First-principles data

Compound, Space group, Method, Remark, Electronic DOS in a window of about ±0.4 eV centered on the Fermi energy [states/eV per atom], Maximum atom-resolved spin moment [μ_B]
ScZrCo2, Fm-3m, r2SCAN meta-GGA, doubtful, 0.402, 1.264